DFT results

DFT-r2SCAN gives ZrRu₂RhB [P4/mmm] a bulk modulus of 249 GPa.
DFT-r2SCAN gives AuZnAl [Fddd] a bulk modulus of 105 GPa.